First-principles data

a Pca2_1 HfO2 (001) slab in vacuum (6 cation layers) (1 by 2 cell, polar axis c, positive face gains 1 F⁻ and negative face has as many O swapped out for F per 52 Å² cell) was studied in r²SCAN+rVV10 (remark: not checked against measurements; includes the effect of the field from its faces' net charge), where its excess normal force per unit width per face along the 5.01 Å cell edge (positive in tension) equals -0.26 N/m, its half the slab's total excess 2D stress perpendicular to the 5.01 Å lattice vector (tensile positive) equals 1.58 N/m and its magnitude of the excess shear stress per face along the 5.01 Å cell edge equals 0.89 N/m.